Calculated properties

According to rev-vdW-DF2, CH3CH2CH2CH3_ads → CH3CH2CH2CH2_ads + H_ads on silicon-terminated NbSi2(10-12) (remark: this method missed its lab check; the surface itself rearranges) has an activation barrier from the adsorbed reactant of 1.20 eV and an energy of the transition state relative to the gas-phase reactant of 0.80 eV.

According to RPBE on r2SCAN geometries, W on Nb's site in Nb2N (space group P-31m) (remark: not checked against measurements) has a solution energy (against bulk W and bulk Nb) of 1.24 eV.

According to r2SCAN molecular dynamics, the recoil ejection of Al from the surface of bare (111) face of Al (kick 50° from the outward normal at a random open azimuth to the Al atom, which has 9 Al-Al bonds to the surface and is outermost, 0.83 nm² cell at 0 K, one trajectory after a recoil of 6.658 eV) has a force pulling the Al back (at 81.51 fs) of 1.04 eV/Å, a force pulling the Al back (at 98.33 fs) of 0.85 eV/Å, a force pulling the Al back (at 119.93 fs) of 0.43 eV/Å and a force pulling the Al back (at 143.37 fs) of 0.24 eV/Å.

According to DFT-r2SCAN, an intact O2 molecule in the interstitial space of amorphous In–Ga–Zn oxide (In/Ga/Zn = 3/1/2) (charge 0, as a triplet O2 molecule, with O bonded to no metal, and O bonded to no metal) (remark: a learned potential made the glass) has a O-O bond length of 1.205 Å, a highest harmonic wavenumber of the defect's atoms, with the host held of 1597 cm-1 and a mean Bader charge of that O of -0.03 e.

According to r2SCAN+rVV10, the etch step (*Si)2(*SiBr)SiBr + H(g) → Si-H-Si, with the radical bridging the two atoms whose bond has parted (H• breaking the Si-Si back bond) on Si(100)-(2×1), with one Br on each dimer atom (1.18 nm² cell) (remark: not checked against measurements) has an adsorption energy before reaction (negative if bound) of -0.09 eV and a reaction energy (from the separated reactants to the product) of -0.84 eV.

According to transition-state theory on optB88-vdW//r2SCAN+rVV10, the reaction [C6H5N]H* + MoO2Cl2 → [C6H5N]MoO2Cl* + HCl at a full inhibitor layer of aniline (bound by aniline + OH* → C6H6N* + H2O; 3.4 per nm²) on a-SiO2 (4.1 OH/nm²) (1.45 nm² cell, gas at 10 Pa) (remark: not checked against measurements; one patch of a glass that a learned potential made; the slab has a lower form; with estimated vibrations) has a log10 of the net rate per site in s⁻¹, ignoring competing reactions (250 °C) of -10.8, a log10 of the net rate per site in s⁻¹, ignoring competing reactions (400 °C) of -8.4 and a log10 of the net rate per site in s⁻¹, ignoring competing reactions (550 °C) of -6.9.

At the DFT-r2SCAN level, the 14 non-hydroxyl O atoms (those within 4 Å of the defect) at interstitial H (charge +1; as a hydroxyl; nearest metals Ga at 2.3 Å, Zn at 2.3 Å, Ga at 2.4 Å, Ga at 2.6 Å and Zn at 2.8 Å) in a-Ga-Zn-O (cation ratio Ga:Zn = 1:1) (remark: not checked against measurements; a learned potential made the glass; without the cell's charged background, about 0.2 eV higher per unit of positive charge) shows a mean initial-state O 1s binding-energy shift (relative to the same atoms without the defect) of 0.20 eV.

At the DFT-PBEsol level, Ir_3 on clean β-Mo2N(001) (lowest heaped or upright form) shows a shortest Ir-Ir distance within the cluster of 2.36 Å, a shortest distance to a surface Mo atom of 2.42 Å, a net Bader charge on the cluster of -1.44 e, a net Hirshfeld spin moment on the cluster of 0.0 μB and an adhesion energy against the free cluster frozen in this shape (positive if bound) of 12.21 eV.